Computed values

Compound, Space group, System, Method, Remark, Highest Γ-point phonon frequency [cm⁻¹]
Pb₂SeTe, "Pmm2, #25", "+2.4% uniaxial strain along [010], other dimensions held", DFT-r2SCAN, without LO-TO splitting, 96
CaHgCl2, R-3m, +2.25% shear strain between [0001] and [11-20], DFT-r2SCAN, without LO-TO splitting, 267
WTi₄, "C2/m, #12", -, DFT-HSE06, without LO-TO splitting, 248
Al₆PAs₅, "C222, #21", -, DFT-PBEsol, without LO-TO splitting, 415